Computed values

PBEsol on rescaled r2SCAN geometries predicts that F trapped at a vacancy of C in TiC (Fm-3m) (F next to 6 Ti, including the vacancy's formation, F taken from F2 gas, removed C referred to the pure element) (remark: not checked against measurements) has a solution energy (without zero-point energy) of -3.40 eV and a solution energy (with zero-point energy from r2SCAN) of -3.38 eV.